DFT results

InGaZnO4 in the amorphous phase, O atom (neighbours Ga at 1.90 Å (which has 3 O), In at 2.12 Å (5 O), In at 2.12 Å (5 O); 3.16 Å from the defect) at an O vacancy holding one H (charge -1; as H on metal; the missing O was bonded to 2 In and 1 Ga; nearest metals In at 1.9 Å, In at 2.5 Å, Ga at 3.1 Å, Ga at 3.7 Å and Ga at 3.8 Å) | LAK on r²SCAN geometries (remark: such values missed their lab check; a learned potential made the glass; it may ionize in a larger cell; metals trap two of the electrons, and in HSE06 such forms are almost never as stable as charge +1) | ¹⁷O C_Q 4.31 MHz | asymmetry parameter η of the electric field gradient tensor 0.65